Within r2SCAN, the (11-20) surface of Ti6Ta2Mo (P-3) (7.8 Å film) is found to have a surface energy per unit area of 2.2 J/m2.

CuGaBr4 (I-4, No. 82) was studied in r2SCANh, where its computed maximum gap around the Fermi energy equals 3.113 eV and its computed gap between the highest occupied and lowest unoccupied levels equals 3.113 eV.

Pd3NiCu2 (P4/mmm, No. 123) was studied in LDA, where its computed energy band gap equals 0.0 eV.

The (11-20) surface of SrPdTe (P-6m2) (9.2 Å film) was studied in r2SCAN, where its computed energy band gap equals 0.8 eV.

BaMg2PtSi (I4mm, No. 107) was studied in r2SCAN, where its a-axis length equals 4.572 angstrom and its unit-cell edge length c equals 11.21 angstrom.

The (100) surface of BaCoO3 (Cmcm) (5.7 Å film) was studied in r2SCAN, where its average nearest-neighbor distance ⟨d_NN⟩ equals 1.971 angstrom, its z_max − z_min of the slab's atomic positions equals 4.643 angstrom and its min. internuclear distance equals 1.810 angstrom.

Within r2SCAN+rVV10, a neutral aluminum monovacancy (VAl) (next to 5 Al, 8 Fe and 1 Ta) in TaFe4Al3 (P4/mmm, No. 123) (32-atom cell) is found to have a density of states within about 0.4 eV of the Fermi energy of 0.701 states/eV per atom, a near-E_F spin polarization of -26.37 % and a largest local magnetic moment (spin contribution) of 2.702 μ_B.

Mg2Sn3GeO6 (Cm, No. 8) was studied in r2SCAN, where its photon energy at which the absorption coefficient reaches 10 μm⁻¹ equals 2.718 eV, its reflectance at 589 nm equals 18.57 %, its 589 nm refractive index equals 2.514, its k (589 nm) equals 0.000, its 193 nm refractive index equals 1.739 and its k (193 nm) equals 1.182.